Computed values

compound  space group  system  method  remark  surface energy [J/m²]  experiment
Nb2 O5(010) slab  Pmmn  12.9 Å film  r2SCAN  -  0.8  -
In4GaP5  R3m  (11-20) surface, 4.2 Å film  PBE  -  0.5  -
stishovite (SiO2)  P42/mnm  (001) surface, 16.2 Å film  r2SCAN  -  2.9  SiO2 (phase not stated): mean surface energy 0.287 J/m²
AuInSn  C2/m  (110) surface, 10.7 Å film  LDA (VWN)  doubtful: it includes the strain energy of another functional's geometry  0.8  -
body-centered cubic Ta(111) slab  -  13.3 Å film  LDA  doubtful: it includes the strain energy of another functional's geometry  3.1  Ta (bcc, Im-3m): mean surface energy 2.8 J/m²
rock salt TaC(001) slab  Fm$\bar{3}$m  11.1 Å film  PBEsol  -  1.9  TaC (phase not stated): mean surface energy 1.29 J/m² (1373 K)
Ga(0001) slab  R$\bar{3}$m  18.4 Å film  PET-OMat-S (machine-learned potential)  -  0.7  Ga (Cmce): mean surface energy 0.767 J/m² (283 to 293 K)
In2Ga2AlAs5  R3m  (11-20) surface, 4.2 Å film  PET-OMAD-S (machine-learned potential)  -  0.5  -
hexagonal Laves phase Be$_2$Fe(10$\bar{1}$0) slab  -  10.8 Å film  PET-OMat-S (machine-learned potential)  -  2.9  -
Mn2Fe3  C2/m  (001) surface, 8.8 Å film  MACE-MPA-0 (machine-learned potential)  -  2.7  -
Ag  Fm-3m  (111) surface, 12.0 Å film  r2SCAN  doubtful: it includes the strain energy of another functional's geometry  0.9  Ag (Fm-3m): mean surface energy 1.14 J/m² (crystal-vapor)
Ga1 Na1 Te2(101) slab  I4/mcm  15.5 Å film  LDA  doubtful: it includes the strain energy of another functional's geometry  0.5  -